Relaxed structures from a DFT study of C on As's site next to Ga on As's site in GaAs (F-43m)

They can include metastable forms, forms that only their symmetry keeps from distorting, and reference structures, such as a clean host or a free molecule. Many lattices were held, and may come from another functional. Learned potentials proposed many of the starting structures, and made any amorphous part.

A supercell with the defect (30 As, 1 C and 33 Ga atoms, charge -1), relaxed in r2SCAN:
64
Lattice="0 0 -11.3358 11.3362 0 0 0 -11.3362 0" pbc="T T T"
Ga 2.817 -8.46 -11.316
Ga 0.011 -0.046 -11.326
As 9.959 -6.973 -9.96
As 7.134 -4.232 -9.992
As 4.209 -1.471 -9.961
As 9.881 -1.473 -9.977
As 1.408 -9.919 -9.928
As 7.095 -9.916 -9.929
As 4.268 -7.086 -9.896
Ga 1.475 -4.216 -9.861
Ga 11.221 -2.948 -8.556
Ga 0.019 -8.461 -8.518
Ga 5.661 -8.524 -8.516
Ga 8.464 -5.657 -8.507
Ga 2.833 -5.64 -8.502
Ga 5.677 -2.843 -8.538
Ga 2.809 -0.042 -8.527
Ga 8.504 -0.02 -8.548
As 4.23 -9.947 -7.106
As 9.917 -9.91 -7.099
As 1.439 -7.086 -7.068
As 7.073 -7.102 -7.086
As 4.284 -4.262 -7.051
As 1.374 -1.471 -7.128
As 7.081 -1.412 -7.101
As 9.851 -4.263 -7.035
Ga 2.82 -8.524 -5.675
Ga -0.001 -5.676 -5.659
Ga 2.798 -2.843 -5.659
Ga 5.655 0 -5.681
Ga 11.32 -0.033 -5.662
Ga 8.508 -8.472 -5.645
Ga 5.705 -5.666 -5.63
Ga 8.468 -2.815 -5.639
As 7.085 -9.916 -4.251
As 4.249 -7.103 -4.262
As 4.235 -1.412 -4.256
As 1.406 -9.916 -4.241
As 9.898 -7.015 -4.187
As 7.138 -4.262 -4.198
As 1.344 -4.232 -4.202
As 9.925 -1.461 -4.201
Ga 2.828 -5.657 -2.872
Ga 5.697 -2.816 -2.868
Ga 5.691 -8.473 -2.827
Ga 11.316 -8.47 -2.827
Ga 2.788 -0.02 -2.832
Ga 8.501 -0.002 -2.836
Ga 8.696 -5.424 -2.64
Ga 11.106 -3.031 -2.632
As 4.301 -4.264 -1.486
C 9.871 -4.2 -1.464
As 1.36 -1.474 -1.456
As 4.237 -9.91 -1.418
As 9.938 -9.92 -1.399
As 1.375 -6.973 -1.377
As 7.149 -7.015 -1.438
As 7.135 -1.461 -1.411
Ga 10.988 -5.428 -0.346
Ga 8.704 -3.031 -0.23
Ga 2.781 -2.948 -0.114
Ga 8.509 -8.47 -0.02
Ga 5.677 -5.676 -0.001
Ga 5.675 -0.033 -0.017

A supercell with the defect (30 As, 1 C and 33 Ga atoms, charge -1), relaxed in PBEsol:
64
Lattice="0 0 -11.3358 11.3362 0 0 0 -11.3362 0" pbc="T T T"
Ga 2.795 -8.443 -11.329
Ga 0.012 -0.05 -11.325
As 9.966 -6.976 -9.996
Ga 1.35 -4.29 -9.986
As 7.146 -4.231 -9.995
As 4.212 -1.474 -9.961
As 9.894 -1.502 -9.982
As 1.405 -9.917 -9.931
As 7.087 -9.918 -9.937
As 4.241 -7.056 -9.903
Ga 5.655 -8.513 -8.512
Ga 0.007 -8.444 -8.541
Ga 8.482 -5.681 -8.527
Ga 2.832 -5.561 -8.503
Ga 11.25 -2.955 -8.507
Ga 5.692 -2.839 -8.543
Ga 2.804 -0.044 -8.532
Ga 8.515 -0.022 -8.545
As 4.223 -9.943 -7.114
As 9.929 -9.907 -7.106
As 1.432 -7.056 -7.094
As 7.078 -7.101 -7.088
As 1.375 -1.474 -7.124
As 7.084 -1.405 -7.103
As 9.848 -4.279 -7.032
As 4.297 -4.242 -7.039
Ga 5.655 -11.33 -5.681
Ga 2.825 -8.513 -5.681
Ga 11.324 -0.035 -5.662
Ga 8.516 -8.478 -5.643
Ga 5.714 -5.673 -5.622
Ga 11.332 -5.682 -5.644
Ga 2.793 -2.839 -5.644
Ga 8.464 -2.818 -5.639
As 7.084 -9.918 -4.252
As 4.248 -7.102 -4.258
As 4.233 -1.405 -4.252
As 1.399 -9.918 -4.249
As 9.894 -7.026 -4.177
As 7.143 -4.267 -4.193
As 1.341 -4.231 -4.19
As 9.924 -1.464 -4.206
Ga 2.809 -5.681 -2.854
Ga 5.697 -2.818 -2.873
Ga 5.694 -8.478 -2.82
Ga 11.332 -8.473 -2.818
Ga 2.792 -0.021 -2.821
Ga 8.502 -0.006 -2.834
Ga 8.71 -5.425 -2.626
Ga 11.082 -3.045 -2.628
As 4.304 -4.279 -1.489
C 9.863 -4.214 -1.473
As 4.231 -9.906 -1.407
As 9.935 -9.928 -1.402
As 1.34 -6.976 -1.371
As 7.159 -7.025 -1.441
As 1.355 -1.502 -1.442
As 7.13 -1.464 -1.413
Ga 11.059 -5.305 -0.277
Ga 8.708 -3.045 -0.254
Ga 2.829 -2.955 -0.086
Ga 8.519 -8.473 -0.004
Ga 5.691 -5.682 -0.004
Ga 5.674 -0.035 -0.013

A supercell with the defect (30 As, 1 C and 33 Ga atoms, charge -1), relaxed in RPBE:
64
Lattice="0 0 -11.3358 11.3362 0 0 0 -11.3362 0" pbc="T T T"
Ga 2.794 -8.44 -11.327
Ga 0.014 -0.054 -11.322
As 9.973 -6.971 -9.999
Ga 1.352 -4.296 -9.984
As 7.144 -4.227 -9.995
As 4.208 -1.48 -9.965
As 9.893 -1.504 -9.979
As 1.406 -9.917 -9.93
As 7.087 -9.917 -9.939
As 4.239 -7.054 -9.898
Ga 5.652 -8.518 -8.512
Ga 0.008 -8.44 -8.542
Ga 8.479 -5.684 -8.53
Ga 2.842 -5.549 -8.494
Ga 11.24 -2.967 -8.503
Ga 5.692 -2.837 -8.543
Ga 2.802 -0.05 -8.534
Ga 8.519 -0.018 -8.545
As 4.22 -9.949 -7.116
As 9.932 -9.903 -7.107
As 1.438 -7.054 -7.097
As 7.078 -7.107 -7.091
As 1.371 -1.48 -7.128
As 7.084 -1.401 -7.105
As 9.841 -4.287 -7.025
As 4.305 -4.236 -7.031
Ga 5.656 -11.329 -5.68
Ga 2.824 -8.517 -5.684
Ga 11.325 -0.035 -5.666
Ga 8.519 -8.478 -5.642
Ga 0 -5.686 -5.643
Ga 5.716 -5.68 -5.62
Ga 2.792 -2.837 -5.644
Ga 8.462 -2.814 -5.638
As 7.084 -9.917 -4.252
As 4.245 -7.107 -4.259
As 4.231 -1.401 -4.252
As 1.397 -9.917 -4.249
As 9.893 -7.027 -4.175
As 7.142 -4.269 -4.194
As 1.341 -4.227 -4.192
As 9.926 -1.46 -4.208
Ga 2.806 -5.684 -2.857
Ga 5.698 -2.814 -2.874
Ga 5.693 -8.478 -2.817
Ga 11.334 -8.472 -2.813
Ga 2.791 -0.018 -2.817
Ga 8.502 -0.003 -2.834
Ga 8.707 -5.427 -2.629
Ga 11.084 -3.039 -2.634
As 4.311 -4.287 -1.495
C 9.857 -4.207 -1.479
As 4.23 -9.903 -1.404
As 9.937 -9.931 -1.399
As 1.337 -6.971 -1.363
As 7.161 -7.027 -1.443
As 1.358 -1.504 -1.444
As 7.128 -1.46 -1.41
Ga 11.055 -5.297 -0.281
Ga 8.702 -3.039 -0.253
Ga 2.833 -2.966 -0.096
Ga 8.522 -8.472 -0.003
Ga 5.693 -5.686 0
Ga 5.669 -0.035 -0.011
